At the transition-state theory on rev-vdW-DF2//r2SCAN+rVV10 level, the reaction O-[C3H9Si]* + Si2Cl6 → O-Si(SiCl3)Cl2* + [C3H9Si]Cl at a full inhibitor layer of (dimethylamino)trimethylsilane (bound by SiMe3(NMe2) + H* → SiC3H9* + C2H7N; 2.8 per nm²) on amorphous SiO2 with 4.1 OH per nm² (1.45 nm² cell, gas at 10 Pa) (remark: not checked against measurements; an unconfirmed saddle; one patch of a glass that a learned potential made; the slab has a lower form; with estimated vibrations) shows an Arrhenius activation energy of the reaction from the adsorbed state at 400 °C of 2.13 eV, a log k (base 10, k in s⁻¹) for the surface reaction from the adsorbed state at 400 °C of -4.4, a log10(k_rev/s⁻¹) at 400 °C of 0.4 and a log10 of the reaction probability at 400 °C of -19.0.
At the BEEF-vdW + harmonic transition-state theory on rescaled rev-vdW-DF2 geometries and vibrations level, inward diffusion of F at the Al-terminated γ-TiAl(110) surface (indices of the four-atom cell, 1.5 F atoms/nm², from its most stable site on the surface to that up to 2.15 Å deep) (remark: not checked against measurements) shows a log₁₀(k/s⁻¹) at 200 °C of -17.6, a log₁₀(k/s⁻¹) at 300 °C of -12.4 and a log₁₀(k/s⁻¹) at 400 °C of -8.7.
At the PBEsol ΔSCF on r2SCAN+rVV10 geometries level, a surface Hf atom (bonded to 6 O, and to O of the adsorbate; 1.4 Å below the adsorbate-free surface's top heavy atom) beside intact adsorbed MoO2Cl2 on bare m-HfO2(-111) surface (coverage 0.76 × 10¹⁴ cm⁻²) (remark: its lab check passed, but had no case like this; less sure for a transition metal in a compound) shows a XPS chemical shift of Hf 4f7/2 from the substrate component of -0.06 eV.
At the r2SCAN on HSE06 geometries level, the point defect Co_Zn in zincite (zinc(II) oxide) (charge +1, spin 2, about Cs symmetry, nucleus: Co with 4 O at 1.86 to 1.89 Å, part of the defect and with the most spin) shows a Voronoi spin population of the atom of 2.997 electrons.
At the r²SCAN level, a freestanding 0.75 nm (100) film of ruthenium monoaluminide in Pm-3m (5 atomic layers thick, Al-terminated top and bottom, top side covered with 5.6 ordered Cl adatoms per nm², current in the [010] direction at 300 K, site-projected within atomic spheres) shows a relative contribution of adsorbed chlorine to the ballistic conductance of 2.1 %, a ballistic conductance projected onto layer 1 from the top (Al), normalised to the total of 2.6 %, a ballistic conductance projected onto layer 2 from the top (Ru), normalised to the total of 61.3 %, a ballistic conductance projected onto layer 3 from the top (Al), normalised to the total of 1.6 %, a ballistic conductance projected onto layer 4 from the top (Ru), normalised to the total of 30.6 % and a ballistic conductance projected onto layer 5 from the top (Al), normalised to the total of 1.8 %.
According to r2SCAN-D4//ωB97X-D3(BJ), the gas-phase dissociative ionization e⁻ + SiCl2(NEtMe) → SiCl(NEtMe) + Cl⁺ + 2 e⁻ (remark: not checked against measurements) has a 0 K thermochemical limit for the reaction of 16.00 eV.
At the LAK on r2SCAN geometries level, an In atom (neighbours O at 2.12, 2.13, 2.14, 2.15, 2.27 and 2.32 Å; nearest metal Ga at 3.18 Å; 4.86 Å from the defect) at an O vacancy (charge +1; the missing O was bonded to 2 In and 1 Zn; nearest metals Zn at 1.9 Å, In at 2.0 Å, In at 2.0 Å, Ga at 3.3 Å and Zn at 3.6 Å) in a-InGaZnO4 model prepared by cooling at 3 K/ps (remark: a learned potential made the glass; this form is never the stable one in HSE06) shows a s-projected atomic spin population (PAW sphere) of 0.004 electrons, a n_p↑ − n_p↓ within the atomic PAW sphere of 0.003 electrons and an atomic d spin population ρ_d within the PAW radius of 0.002 electrons.
According to DD-r2SCAN, the (B_Mg–F_O) defect complex in magnesia in Fm-3m (global-minimum configuration found for each charge state) (remark: not checked against measurements) has a relaxation volume in charge state 0 of 9.5 Å³, a (dE_f/dε_∥)_min over orientations, (001) biaxial strain, tension positive, q = 0 of -205 meV/%, a maximum dE_f/dε over defect orientations for biaxial tensile strain in the (001) plane, charge state 0 of -41 meV/%, a dE_f/dε for uniaxial stress ∥ [110] (ε > 0 in tension, q = 0, min. over orientations) of -136 meV/% and a rate of change of the formation energy with uniaxial-stress tensile strain along [110], q = 0, highest value over orientations of 78 meV/%.
According to r2SCAN ΔSCF on HSE06 geometries, a Si atom (bonded to 2 O at 1.64 to 1.65 Å and 2 Si at 2.32 to 2.35 Å; 0.6 Å from the defect's centre; 0.9 Å into the Si from the interface) at a regular Si-Si bond with added F (charge 0; spin moment 1 μB; 0.5 Å into the Si from the interface) in a stack of SiO2 on Si(001) (model 3) (remark: atoms' shifts narrowly missed their lab check; one small model of the interface; the mean of any spin-split line; the passivant doesn't stay bonded at the defect; the named bond stays whole, and another breaks; the frozen core made Si's shifts 12% too large in test molecules) has a defect-induced shift in the Si 2p binding energy of the same atom of 0.13 eV.
According to ωB97M-V/C-PCM//B3LYP-D4, the Si(NHSiH3)3-NH2 + H2O reaction in aqueous solution (H2PO4⁻-assisted Si–N cleavage, silicon nitride cluster model) (1 M etchant, 3 more waters treated explicitly, associative channel, distinct from the lowest-lying path found) (remark: this method missed its lab check; ωB97M-V's Si-N barriers are far below those from measured etch rates) has an overall free-energy barrier ΔG‡ (25 °C, largest climb from the reactants or any earlier minimum) of 72.4 kJ/mol.
At the r2SCAN-D4//ωB97X-D3(BJ) level, the gas-phase dissociative electron attachment e⁻ + AlCl2(NHMe) → AlCl2 + NHMe⁻ (remark: not checked against measurements) shows a 0 K thermochemical limit for the reaction of 3.72 eV.
At the r2SCAN-D4//ωB97X-D3(BJ) level, the gas-phase dissociative ionization e⁻ + Te(SiMe3)2 → Te(SiMe3)⁺ + SiMe3 + 2 e⁻ (remark: not checked against measurements) shows a 0 K thermochemical limit for the reaction of 10.67 eV.
According to PBEsol on r2SCAN+rVV10 geometries, a free-standing (-111) slab of monoclinic (P21/c) Hf0.5Zr0.5O2 with 6 cation layers (Hf and Zr in alternate planes, bare, doped with 2 Y for Hf and 1 O vacancy per 44 Å² cell, dopants in the second cation layer) (remark: the same calculation in r2SCAN+rVV10 missed its lab check; includes a move of the O vacancy to the surface) has an Y segregation energy relative to the slab centre (negative if favourable) of -0.507 eV per Y.
According to HSE06, HfCo2Si2 in I4/mmm (r²SCAN geometry) has a ballistic-limit conductance per cross-sectional area, current crossing the (001) plane of 0.711 ×10¹⁵ S/m², a ballistic-limit conductance per cross-sectional area, current crossing the (100) plane of 0.466 ×10¹⁵ S/m², a ballistic-limit conductance per cross-sectional area, current crossing the (110) plane of 0.440 ×10¹⁵ S/m², a ballistic-limit conductance per cross-sectional area, current crossing the (101) plane of 0.499 ×10¹⁵ S/m² and a ballistic-limit conductance per cross-sectional area, current crossing the (111) plane of 0.473 ×10¹⁵ S/m².
At the CCSD(T)//ωB97X-D3(BJ) level, the gas-phase dissociative electron attachment e⁻ + PO2Br → POBr + O⁻ (remark: not checked against measurements) shows a 0 K thermochemical limit for the reaction of 3.48 eV.
At the LDA level, rutile TiO2 with 1 Al for Ti and 1 Ta for Ti in 8 formula units (lowest arrangement found, (101) film clamped to the lattice of MoO2, space group P1, the ideal rutile cell's axes, single domain at 0 K and fixed strain) (remark: the same calculation in r2SCAN+rVV10 missed its lab check; for one orientation of the dopants; undoped rutile TiO2 comes out much too soft) shows a lowest principal static dielectric constant of 81.7, an intermediate principal static relative permittivity of 107 and a highest principal value of the static permittivity tensor of 170.